DFT results

Calculations on the point defect F_i in tetragonal potassium hydrogen difluoride with r2SCAN with HSE06 band edges yield a (0/+1) donor level above the valence band of 1.21 eV, a (0/+1) donor level below the conduction band of 8.19 eV, a (-1/0) acceptor level above the valence band of 3.46 eV and a (-1/0) acceptor level below the conduction band of 5.94 eV.